| crystal | symmetry | system | theory | result |
|---|---|---|---|---|
| Nb4InAlC2 | Amm2, orthorhombic | - | DFT (PBEsol) | electronic DOS in a window of about ±0.4 eV centered on the Fermi energy 0.404 states/eV per atom |
| Zr4Bi3 | I-43d | Cd substituting for Bi, 1 in 12 | DFT (PBEsol) | electronic DOS in a window of about ±0.4 eV centered on the Fermi energy 0.749 states/eV per atom |
| Ti2Rh | I4/mmm, tetragonal | Ca_{Rh}, 20% Ca | DFT (PBEsol) | electronic DOS in a window of about ±0.4 eV centered on the Fermi energy 0.927 states/eV per atom |
| CrAsTe | P2_13, cubic | (001) facet, 9.4 Å film | HISS | theoretical band gap 0.83 eV |